Computed values

## HfSi in Pnma, No. 62, 0.2 at.% Si-rich
r²SCAN + transition-state theory with r²SCAN vibrations results
remark: this method missed its lab check on diffusion in compounds; a lower path may exist
diffusion activation energy Q of Hf along [100] for net transport, not tracer diffusion, at 300 °C: 4.19 eV
log₁₀ of the a-axis Hf diffusivity for net mass transport (not the tracer diffusivity) in cm²/s at 100 °C: -60.7
log₁₀ of the a-axis Hf diffusivity for net mass transport (not the tracer diffusivity) in cm²/s at 300 °C: -41.0
log₁₀ of the a-axis Hf diffusivity for net mass transport (not the tracer diffusivity) in cm²/s at 400 °C: -35.5
frequency factor D0 for net Hf transport along a (not the tracer value): 8e-05 cm²/s
activation volume for net-transport (non-tracer) diffusion of Hf along the a axis: 1.29 atomic volumes

## HfAl in Cmcm, No. 63, 0.2 at.% Al-rich
r²SCAN + transition-state theory with r²SCAN vibrations results
remark: this method missed its lab check on diffusion in compounds; a lower path may exist
diffusion activation energy Q of Hf along [100] for net transport, not tracer diffusion, at 300 °C: 4.03 eV
log₁₀ of the a-axis Hf diffusivity for net mass transport (not the tracer diffusivity) in cm²/s at 100 °C: -57.4
log₁₀ of the a-axis Hf diffusivity for net mass transport (not the tracer diffusivity) in cm²/s at 300 °C: -38.6
log₁₀ of the a-axis Hf diffusivity for net mass transport (not the tracer diffusivity) in cm²/s at 400 °C: -33.3
frequency factor D0 for net Hf transport along a (not the tracer value): 0.0007 cm²/s
activation volume for net-transport (non-tracer) diffusion of Hf along the a axis: 1.03 atomic volumes

## Hf2Si in I4/mcm, stoichiometric crystal
PBEsol + transition-state theory with r²SCAN vibrations results
remark: the same calculation in r2SCAN missed its lab check on diffusion in compounds; a lower path may exist
diffusion activation energy Q of Hf in the c direction at 300 °C (net atomic transport, not tracer): 5.83 eV
log10 D_Hf (cm²/s) at 100 °C, ∥ c, net transport, not tracer: -79.2
log10 D_Hf (cm²/s) at 300 °C, ∥ c, net transport, not tracer: -51.7
log10 D_Hf (cm²/s) at 400 °C, ∥ c, net transport, not tracer: -44.1

## HfSi2 in Cmcm, stoichiometric crystal
PBEsol + transition-state theory with r²SCAN vibrations results
remark: the same calculation in r2SCAN missed its lab check on diffusion in compounds; a lower path may exist
local Arrhenius slope at 300 °C, as an activation energy, of the net-transport (not tracer) diffusivity of Hf in the b direction: 5.99 eV
log₁₀ of the b-axis Hf diffusivity for net mass transport (not the tracer diffusivity) in cm²/s at 100 °C: -80.4
log₁₀ of the b-axis Hf diffusivity for net mass transport (not the tracer diffusivity) in cm²/s at 300 °C: -52.2
log₁₀ of the b-axis Hf diffusivity for net mass transport (not the tracer diffusivity) in cm²/s at 400 °C: -44.4